Computed values

With r2SCAN+U, we obtain for Co2InAlO6 (C2/m) a volume of 10 Å³ per atom. Calculations on HgW6O18 (No. 26) with hybrid DFT (HSE06) yield a calculated band gap with spin-orbit coupling of 0.66 eV, a density of 7.27 g/cm³ and an energy above competing phases of 28 meV/atom. Calculations on MgFeGeVO6 (P1) with r2SCAN+U yield a net magnetic moment of 0.0 μB per atom. Calculations on vanadium dioxide (No. 84) (bands: r2scan, kelvin: 600) with r2SCAN+DMFT on the frontier bands at 600 K, paramagnetic yield a gap of the paramagnet by DMFT on the frontier bands of 1.3 eV and a lasting local moment by DMFT on the frontier bands of 1 μB. When VO2 (monoclinic M) is measured, the band gap is 0.7 eV (approximate, insulating low-temperature phase). With DFT (r2SCAN), we obtain for InTi3N3 (P4/nmm) a density of 5.90 g/cm³, an energy above competing phases of 103 meV/atom, a cohesive energy of 5.96 eV/atom and a states at Fermi level of 0.39 per eV per atom. Calculations on the (100) face of Li4Mn(PO4)P (No. 113) with DFT (r2SCAN) (remark: perhaps lowered by a distortion) yield a surface energy of 1.2 J/m². Calculations on Co7Pt6 (No. 166) with DFT (r2SCAN) yield a gain of a spin spiral over the lowest collinear order of 0.0 meV per magnetic atom, an angle from collinear of the spiral's nearest spins that turn of 0.00 ° and a twist of the spin spiral of 0 ° per nm. Calculations on CsCo2O4 (No. 82) with r2SCAN+U (remark: the magnetic order is undecided) yield a largest atomic moment of 2.86 μB, a magnetisation of 0.09 T and a lead of parallel spins over the best other order of -466 meV per magnetic atom.